{"compound": "Sr₂₄CrHf₅O₃₆(11̄0)", "space_group": "P3̄, No. 147", "method": "r2SCAN", "surface energy per unit area [J/m2]": 0.9}
{"compound": "W₇Mo₅(131)", "space_group": "Cmmm, No. 65", "method": "r2SCAN", "surface energy per unit area [J/m2]": 3.5}
{"compound": "Ni₂PtSi₄(510)", "space_group": "C2/m, No. 12", "system": "without spin polarization", "method": "r2SCAN", "surface energy per unit area [J/m2]": 1.6}
{"compound": "CaAg₅In(211)", "space_group": "I4̄m2, No. 119", "method": "r2SCAN", "surface energy per unit area [J/m2]": 0.9}
{"compound": "ordered Cd₀.₁₂₅Zn₀.₈₇₅O(001)", "space_group": "Cm, No. 8", "system": "alternative termination", "method": "r2SCAN", "surface energy per unit area [J/m2]": 1.1}
{"compound": "Pd₅AlP(201)", "space_group": "P4/mmm, No. 123", "method": "r2SCAN", "surface energy per unit area [J/m2]": 1.6}
{"compound": "Sc₄TaN₅(312̄)", "space_group": "C2/m, No. 12", "method": "r2SCAN+rVV10", "surface energy per unit area [J/m2]": 1.7}
{"compound": "RbAlTe₂(301)", "space_group": "I4/mcm, No. 140", "method": "r2SCAN+rVV10", "surface energy per unit area [J/m2]": 0.4}
{"compound": "Ti4Ta2Nb5", "space_group": "P-1", "system": "(131) surface", "method": "r2SCAN", "surface energy per unit area [J/m2]": 2.2}
{"compound": "Ti₄CoN₂(102)", "space_group": "C2/m, No. 12", "method": "r2SCAN+rVV10", "surface energy per unit area [J/m2]": 1.9}
{"compound": "HfNiBi(001)", "space_group": "Pmma, No. 51", "system": "without spin polarization", "method": "r2SCAN+rVV10", "surface energy per unit area [J/m2]": 0.2}
{"compound": "Cu₂GeTeS₂(001)", "space_group": "Cc, No. 9", "method": "r2SCAN", "surface energy per unit area [J/m2]": 0.3}
{"compound": "Sc8Ti9RhB36", "space_group": "R-3m", "system": "(01-12) surface", "method": "PBEsol", "surface energy per unit area [J/m2]": 3.0}
{"compound": "ZrCu₄Ag(110)", "space_group": "F4̄3m, No. 216", "method": "r2SCAN", "surface energy per unit area [J/m2]": 1.9}
{"compound": "NiPdAs", "space_group": "P-62m", "system": "(20-21) surface, no spin", "method": "r2SCAN", "surface energy per unit area [J/m2]": 0.9}
{"compound": "NaCu₆O₈(331)", "space_group": "Fm3̄m, No. 225", "method": "r2SCAN", "surface energy per unit area [J/m2]": 0.8}
{"compound": "Li₄Sn₃S₈(101̄4)", "space_group": "R3̄m, No. 166", "method": "r2SCAN", "surface energy per unit area [J/m2]": 0.3}
{"compound": "CaSnN₂(210)", "space_group": "Pna2₁, No. 33", "method": "r2SCAN+rVV10", "surface energy per unit area [J/m2]": 1.5}
{"compound": "Co₂CrGa(100)", "space_group": "Fm3̄m, No. 225", "method": "r2SCAN", "surface energy per unit area [J/m2]": 2.5}
{"compound": "RbEr₂Cu₃Se₅(150)", "space_group": "Cmcm, No. 63", "method": "r2SCAN", "surface energy per unit area [J/m2]": 0.4}
{"compound": "CoIr₃(213)", "space_group": "I4/mmm, No. 139", "method": "r2SCAN", "surface energy per unit area [J/m2]": 2.7}
{"compound": "LaCuSbO(101)", "space_group": "P4/nmm, No. 129", "method": "r2SCAN", "surface energy per unit area [J/m2]": 0.7}
{"compound": "LaY₃Sc₄O₁₂(121)", "space_group": "Pm, No. 6", "method": "r2SCAN", "surface energy per unit area [J/m2]": 1.4}
{"compound": "AgCu₂PTe₄(101)", "space_group": "I4̄2m, No. 121", "method": "r2SCAN+rVV10", "surface energy per unit area [J/m2]": 0.5}
{"compound": "Li2Ga2GeS6", "space_group": "Fdd2", "system": "(111) surface, another cut", "method": "r2SCAN", "surface energy per unit area [J/m2]": 0.4}
{"compound": "Zr₃Zn₂O(110)", "space_group": "P4₁32, No. 213", "method": "r2SCAN", "surface energy per unit area [J/m2]": 1.7}
{"compound": "Tl₂SnSb(111)", "space_group": "P4mm, No. 99", "method": "r2SCAN", "surface energy per unit area [J/m2]": 0.3}
{"compound": "Pd₇Au₅(100)", "space_group": "P4̄m2, No. 115", "method": "r2SCAN", "surface energy per unit area [J/m2]": 1.5}
{"compound": "Zr₃Sn₄Sb₂(131̄)", "space_group": "C2, No. 5", "method": "r2SCAN", "surface energy per unit area [J/m2]": 1.0}
{"compound": "SrAg₂O₂(100)", "space_group": "I4₁/amd, No. 141", "method": "r2SCAN", "remark": "may be polar", "surface energy per unit area [J/m2]": 0.8}
{"compound": "Hf₃ZrN(110)", "space_group": "Cm, No. 8", "method": "r2SCAN", "surface energy per unit area [J/m2]": 2.2}
{"compound": "AgTe₃(321)", "space_group": "Im3̄m, No. 229", "method": "r2SCAN+rVV10", "surface energy per unit area [J/m2]": 0.4}